Computed values

* monoclinic Rh₃GeBi₂ [Cm, #8]: HISS density of states within about 0.4 eV of the Fermi level 0.378 states/eV per atom
* tetragonal PdNiGe [P4/nmm, #129], Fe-on-Ni substitution (FeNi), 12.5% Fe: HSE06 density of states within about 0.4 eV of the Fermi level 0.210 states/eV per atom
* tetragonal Sc₂Ag₃ [I4/mmm, #139]: WC density of states within about 0.4 eV of the Fermi level 0.717 states/eV per atom
* cubic RhPdCuAl [F4̄3m, #216], neutral Rh monovacancy (VRh), 32-atom cell: N12 density of states within about 0.4 eV of the Fermi level 0.298 states/eV per atom
* C15 NbCr2 [Fd-3m]: PBEsol density of states within about 0.4 eV of the Fermi level 1.131 states/eV per atom
* A15 Nb3Pt [Pm-3n]: SG4 density of states within about 0.4 eV of the Fermi level 1.111 states/eV per atom
* TiNbCo2Al10 [I4/mmm]: LDA density of states within about 0.4 eV of the Fermi level 0.473 states/eV per atom
* hexagonal MnPd₃ [P6₃/mmc, #194], neutral Pd-on-Mn antisite defect (PdMn), 24-atom cell: r²SCAN density of states within about 0.4 eV of the Fermi level 0.815 states/eV per atom, spin polarisation near the Fermi level -23.81 %, net spin moment of the cell 26.4 μB, largest spin moment on one atom 4.305 μB